Computed values

Si0.5Ge0.5(100), with OH on each dimer's Si and H on its Ge, on alternate sides of the row, band of the umbrella of CH3 bonded to N (6 modes per cell) at the reacting site after the step O-H* + Hf(NMe2)4 → O-Hf(NMe2)3* + HNMe2, 1.2 nm² cell by DFT-PBEsol (remark: not checked against measurements; one random arrangement of the alloy; the product may have lower forms) → IR intensity per cell with the field normal to the surface 2.6 km/mol
2H-MoS2 (P63/mmc) with As on 1.56% of the S sites (5.8×10²⁰ cm⁻³), bulk layered crystal, periodic array of neutral dopants, at the undoped r2SCAN+rVV10 lattice, no spin-orbit coupling by r2SCAN on r2SCAN+rVV10 geometries (remark: not checked against measurements) → valence band maximum relative to the Fermi level 0.296 eV, depth of EF below the CB edge 1.284 eV
β-phase Si3N4(0001) at coverages of 6.0 NH2 nm⁻² and 6.0 NH nm⁻², reaction N-Ti(NMe2)3* + NH3 + NH3 → N-Ti(NH2)(NMe2)2* + HNMe2 + NH3 (co-reactant's ligand exchange; following N-H* + Ti(NMe2)4 → N-Ti(NMe2)3* + HNMe2; the grafted Ti is bonded to one NH of the surface), slab area 1.50 nm² per cell by transition-state theory on r2SCAN+rVV10 (remark: this method missed its lab check on barriers) → log10 k for the surface reaction of the adsorbed reactant (k in s⁻¹, 100 °C) 0.9, log10 k for the surface reaction of the adsorbed reactant (k in s⁻¹, 200 °C) 3.0, log10 k for the surface reaction of the adsorbed reactant (k in s⁻¹, 300 °C) 4.4, log10 k for the surface reaction of the adsorbed reactant (k in s⁻¹, 400 °C) 5.4
wurtzite GaN (P63mc), Mn on Ga's site next to Sc on Ga's site, charge -1, spin 5/2, about Cs symmetry, nucleus: Mn with 4 N at 2.06 to 2.08 Å, part of the defect and with the most spin by PBEsol on HSE06 geometries (remark: transition-metal guests' couplings missed their lab check; the orbital term is left out, and may be large) → isotropic part of the manganese-55 hyperfine interaction -85.2 MHz, A_aniso(⁵⁵Mn) (A∥ = A_iso + 2A_aniso) -0.64 MHz
gas-phase ligand exchange Ru(acac)2(CO)2 + Al(CH3)2Cl → Ru(acac)Cl(CO)2 + Al(acac)(CH3)2, acac: acetylacetonate by PBE0-D3(BJ)//ωB97X-D3(BJ) (remark: not checked against measurements) → enthalpy change at 298 K from the separated reactants to the singlet activated complex of step 2 of 2 -77.6 kJ mol⁻¹
amorphous Ga-Zn oxide (Ga:Zn = 1:5), O atom (bonded to 4 Zn; 3.99 Å from the defect) at an O vacancy holding one H (charge -1; as H on metal; the missing O was bonded to 5 Zn; nearest metals Zn at 2.0 Å, Zn at 2.0 Å, Zn at 2.2 Å, Zn at 2.4 Å and Zn at 2.5 Å) by DFT-r2SCAN (remark: not checked against measurements; a learned potential made the glass; it may ionize in a larger cell; metals trap two of the electrons, and in HSE06 such forms are almost never as stable as charge +1; without the cell's charged background, about 0.2 eV higher per unit of positive charge; with the core hole its sign may differ) → ΔEB(O 1s, initial state) with respect to the pristine-film O average -0.16 eV, ΔEB(O 1s, initial state) with respect to the same site in the defect-free cell -0.05 eV
α-quartz SiO2 (P3221), N on O's site next to Sn on Si's site, in its lowest form at each charge by DD-r2SCAN (remark: the supercell may bias an open shell's anisotropy; not checked against measurements) → algebraically smallest eigenvalue of Pij, the elastic dipole tensor, in the 0 charge state (positive if the crystal expands) 0.0 eV, intermediate principal elastic dipole component, charge 0 (sign convention: positive = expansive) 3.7 eV, largest principal value of the elastic dipole tensor in charge state 0 (positive for lattice expansion) 7.6 eV
Ti5Si3 (No. 193), calcium dopant on a titanium site, lowest-energy inequivalent site by DFT-r2SCAN → local magnetic moment on Ca 0 Bohr magnetons, relaxation volume 12.0 Å³, minimum Ca-Si distance 2.67 Å, minimum Ca-Ti distance 3.13 Å